| formula | space group | method | heat of formation [eV atom⁻¹] |
|---|---|---|---|
| Ni5Re | Cmmm | DFT-PBEsol | 0.0 |
| NaSrHgBi | F-43m | SevenNet-0 (machine-learned potential) | -0.6 |
| BiScZr | P4/nmm | rVV10 | -0.4 |
| Ca2RhPdGa | Imm2 | MACE-MPA-0 (machine-learned potential) | -0.7 |